{"formula": "ordered Mg0.2Zn0.8O", "sg": "No. 160", "case": "+2% biaxial strain in (10-10), no Poisson relaxation", "xc": "MACE-MPA-0 (machine-learned potential)", "strain energy per atom [meV/atom]": 8.508, "avg. in-plane stress (+ = tension) [GPa]": 5.225}
{"formula": "N4 Nb3 Ru1", "sg": "No. 156", "case": "+0.75% isotropic strain within the (0001) plane", "xc": "MACE-MPA-0 (machine-learned potential)", "remark": "doubtful: it relaxed to a cell whose proportions differ from the given one's by over 8%", "strain energy per atom [meV/atom]": 0.930, "avg. in-plane stress (+ = tension) [GPa]": 1.665}
{"formula": "rocksalt titanium nitride", "case": "-3% [001] uniaxial strain", "xc": "PET-OMAD-S (machine-learned potential)", "strain energy per atom [meV/atom]": 16.05, "uniaxial stress (tension positive) [GPa]": -19.39}
{"formula": "2H-tin disulfide", "sg": "No. 164", "case": "-3% axial strain along [11-20] at fixed cross-section", "xc": "SevenNet-l3i5+D3(BJ) (machine-learned potential)", "strain energy per atom [meV/atom]": 8.111, "uniaxial stress (tension positive) [GPa]": -4.016}
{"formula": "Ga1 In2 Sb3", "sg": "No. 9", "case": "-0.5% isotropic strain within the (010) plane", "xc": "r2SCAN", "strain energy per atom [meV/atom]": 0.518, "avg. in-plane stress (+ = tension) [GPa]": -0.478}
{"formula": "Lu1 Na1 O2", "sg": "No. 141", "case": "+2.25% isotropic strain within the (001) plane", "xc": "PBE", "strain energy per atom [meV/atom]": 9.767, "avg. in-plane stress (+ = tension) [GPa]": 5.339}
{"formula": "C1 N4 Si2", "sg": "No. 41", "case": "+1.2% isotropic strain within the (001) plane", "xc": "PBE", "strain energy per atom [meV/atom]": 4.864, "avg. in-plane stress (+ = tension) [GPa]": 4.895}
{"formula": "Ag1 F4 Li1", "sg": "No. 14", "case": "+3% [100] uniaxial strain", "xc": "PBEsol", "strain energy per atom [meV/atom]": 1.992, "uniaxial stress (tension positive) [GPa]": 1.640}
{"formula": "As2S3", "sg": "P-1", "case": "-1.5% uniaxial strain along [100]", "xc": "LDA", "remark": "doubtful: it includes the strain energy of another functional's geometry", "strain energy per atom [meV/atom]": 0.288}
{"formula": "NbRuO4", "sg": "Cmmm", "case": "+1% biaxial strain in the (010) plane", "xc": "PET-MAD-S 1.6 (machine-learned potential)", "strain energy per atom [meV/atom]": 4.106, "avg. in-plane stress (+ = tension) [GPa]": 5.729}
{"formula": "alpha-iron", "case": "+1.2% [001] uniaxial strain", "xc": "PET-OMat-S (machine-learned potential)", "strain energy per atom [meV/atom]": 0.726, "uniaxial stress (tension positive) [GPa]": 1.717}
{"formula": "ordered In0.5Al1.5O3", "sg": "No. 8", "case": "+1.6% biaxial strain in (001), no Poisson relaxation", "xc": "SevenNet-l3i5 (machine-learned potential)", "strain energy per atom [meV/atom]": 2.727, "avg. in-plane stress (+ = tension) [GPa]": 2.288}
{"formula": "Co3 Mn3 Pt2", "sg": "No. 99", "case": "+2% biaxial strain in (001), no Poisson relaxation", "xc": "MACE-MPA-0 (machine-learned potential)", "remark": "not the ground state", "strain energy per atom [meV/atom]": 9.230, "avg. in-plane stress (+ = tension) [GPa]": 5.437}
{"formula": "Sb4Se3Te3", "sg": "P-1", "case": "+2% biaxial strain in the (001) plane", "xc": "PBE+D3(BJ)", "remark": "doubtful: it relaxed to a cell whose proportions differ from the given one's by over 8%", "strain energy per atom [meV/atom]": 5.195, "avg. in-plane stress (+ = tension) [GPa]": 1.432}
{"formula": "As5 Ga5 In1 Sb1", "sg": "No. 156", "case": "-2.4% isotropic strain within the (0001) plane", "xc": "LDA", "strain energy per atom [meV/atom]": 13.92, "avg. in-plane stress (+ = tension) [GPa]": -3.946}
{"formula": "wurtzite Si0.5Ge0.5", "sg": "No. 186", "case": "+2.4% biaxial strain in (10-10), no Poisson relaxation", "xc": "Tersoff (force field)", "strain energy per atom [meV/atom]": 15.40, "avg. in-plane stress (+ = tension) [GPa]": 4.587}